With rev-vdW-DF2, we obtain for the reaction cyclo[CH(SiCl3)CHCHCHCH]* → cyclo[CH(SiCl2)CHCHCHCH]* + Cl* on Si/Ti-terminated C54-TiSi2(131) (axes a < b < c) a Si-Cl separation at the saddle point for the dissociating bond of 2.24 Å, an absolute value of the transition-state imaginary frequency, frozen slab of 132 1/cm, a Bader charge on the adsorbate in the transition state (net) of -1.52 e and a ΔZPE‡ (forward) of -0.01 eV.
With rev-vdW-DF2, we obtain for the surface reaction Si2Cl6* → SiCl2SiCl3* + Cl* over PtSi(011), Si-terminated, axes b < a < c, with a preadsorbed F density of 5.1 per nm² (1.58 nm² of surface per periodic cell) (remark: the layer rearranges into a higher form than its reference, and a lower one may exist) a Si-Cl separation at the saddle point for the dissociating bond of 2.33 Å, an absolute value of the transition-state imaginary frequency, frozen slab of 77 1/cm, a Bader charge on the adsorbate in the transition state (net) of -0.14 e and a ΔZPE‡ (forward) of -0.02 eV.